1. InGaZnO4 in the amorphous phase, O atom (bonded to 3 In and 1 Ga; 3.36 Å from the defect) at an O vacancy (charge +2; the missing O was bonded to 1 In, 1 Ga and 1 Zn; nearest metals In at 2.1 Å, Ga at 2.3 Å, Zn at 2.4 Å, In at 3.0 Å and In at 3.4 Å): LAK on r2SCAN geometries (remark: such values missed their lab check; a learned potential made the glass; the sign means little, as η is near 1) ¹⁷O C_Q 3.52 MHz
2. non-crystalline In–Ga–Zn oxide with [In]:[Ga]:[Zn] = 4:1:1, O atom (bonded to 4 In; 3.49 Å from the defect) at interstitial H (charge -1; as H on metal; nearest metals In at 1.8 Å, In at 2.0 Å, In at 2.9 Å, In at 3.0 Å and Ga at 3.0 Å): HSE06 on r2SCAN geometries (remark: such values missed their lab check; a learned potential made the glass; usually not the lowest form at this charge) ¹⁷O C_Q -2.80 MHz
3. non-crystalline In–Ga–Zn oxide with [In]:[Ga]:[Zn] = 4:2:3, O atom (bonded to 2 In and 1 Ga at 1.84 to 2.09 Å), non-defective cell, melt-quench realization 1: r2SCAN (remark: such values missed their lab check; a learned potential made the glass) ¹⁷O C_Q 4.21 MHz, ηQ 0.34
4. amorphous In-Ga oxide (In:Ga = 3:1), O atom (bonded to 4 In; 3.62 Å from the defect) at an O vacancy holding two H (charge 0; as two H on metals; the missing O was bonded to 3 In; nearest metals In at 1.9 Å, In at 2.1 Å, In at 2.1 Å, In at 3.7 Å and In at 3.7 Å): LAK on r2SCAN geometries (remark: such values missed their lab check; a learned potential made the glass) ¹⁷O C_Q 2.85 MHz
5. non-crystalline In–Ga–Zn oxide with [In]:[Ga]:[Zn] = 2:1:1, O atom (bonded to 3 In and 1 Ga; 2.61 Å from the defect) at interstitial H (charge -1; as H on metal; nearest metals In at 1.8 Å, In at 1.9 Å, Ga at 2.8 Å, In at 3.4 Å and Ga at 3.5 Å): HSE06 on r2SCAN geometries (remark: such values missed their lab check; a learned potential made the glass; usually not the lowest form at this charge; the sign means little, as η is near 1) ¹⁷O C_Q 1.69 MHz